With PBEsol + Landauer transport, we obtain for the hcp Re (31-43) twin boundary (remark: the same calculation in r2SCAN missed its lab check) a specific resistance of 1.24 fΩ m², a ⟨R⟩, average electron reflection probability of 60.2 % and a Landauer conductance divided by cross-sectional area of 0.4862 ×10¹⁵ S/m².
With LAK + Landauer transport, we obtain for the Σ35 (513)[11-2] symmetric tilt grain boundary in CsCl-type IrAl (remark: the same calculation in r2SCAN missed its lab check on pure metals' clean boundaries; may not be converged) a specific resistance of 9.26 fΩ m², a ⟨R⟩, average electron reflection probability of 72.4 % and a Landauer conductance divided by cross-sectional area of 0.07816 ×10¹⁵ S/m².